First-principles data

We ran DFT (r2SCAN) on the (100) surface of MnCo3 (space group P4/mmm) and found that its surface energy is 2.56 J/m2.

We ran DFT (r2SCAN) on monoclinic OsAsSe (space group P2₁/c) (carriers: holes, per-atom: 0.1) and found that its SC transition temperature (r2SCAN, hole-doped, 0.1 h⁺/atom) is 1.0 K, its superconducting critical temperature T_c at a hole doping of 0.1 per atom (anisotropic theory, r2SCAN) is 1.1 K, its e-ph coupling parameter for 0.1 doped holes per atom using the r²SCAN functional is 0.41 and its ω_log (r2SCAN, 0.1 holes/atom) is 19.3 meV.

When Na4Li2GeSbS2 (space group I4/mmm) is calculated with DFT (r2SCAN), the E_f is -0.86 eV/atom.

When Mg2PdCu3 (space group P63/mmc) is calculated with DFT (r2SCAN), the spectral bandwidth of optical hyperbolicity is 0.00 eV, the CIELAB chroma C*_ab is 8, the lightness L* is 87, the colour coordinate a* is 2, the b* is 7 and the plasma energy (minimum over polarisation directions) is 6.30 eV.

When monoclinic BaRuO₄ (space group P2₁/c) is calculated with HSE06, on the structure from r2SCAN, of the electrons alone, at long wavelengths, the optical anisotropy Δn is 0.103 and the refractive index is 1.867.

We ran DFT (r2SCAN) on monoclinic GaVO₄ (gallium vanadate) (space group P2₁/c) and found that its electronic dielectric constant is 3.27, its lowest optical phonon frequency at Γ is 63 1/cm and its maximum zone-center phonon frequency with LO-TO splitting is 1058 1/cm.

When the (110) face of cubic CoRhP (space group F-43m) (NSP calculation) is calculated with DFT (r2SCAN), the WF is 4.74 eV.

We ran DFT (r2SCAN) on NiP3 (space group Im-3) and found that its ρ_ph(300 K) along the best-conducting direction (r2SCAN) is 66.43 μΩ-cm, its resistivity ratio of the least conductive to the most conductive direction at the r2SCAN level is 1.00, its electrical resistivity due to phonon scattering at 77 K, calculated with Ziman's formula and the r2SCAN functional is 3.96 μΩ-cm, its r2SCAN phonon-limited TCR at 300 K is 0.448 % per K, its Drude momentum relaxation time at T = 300 K calculated with r²SCAN is 10.0 fs and its unscreened plasma frequency ω_p from the r²SCAN functional is 2.72 eV.

When rhombohedral Te₃Se₃ (space group R3) is calculated with DFT (r2SCAN), the magnetization M is 0.00 μB per atom.

We ran DFT (PBEsol) on Fe2NiPt (space group P4/mmm) and found that its ρ_el-ph (T = 300 K, lowest-resistivity direction) is 3.57 μΩ-cm, its mean spin polarization of the phonon-limited electrical conductivity is 74 %, its abs(mean current spin polarization), e–ph scattering only is 74 % and its max. current spin polarization P_max over all directions (e–ph scattering only) is 75 %.

When Rb3BaBi4O12 (space group P4/mmm) is calculated with r2SCAN+rVV10, the E_f is -1.52 eV/atom.

We ran DFT (r2SCAN) on FeSbTe (space group P21/c) and found that its E_f is -0.01 eV/atom.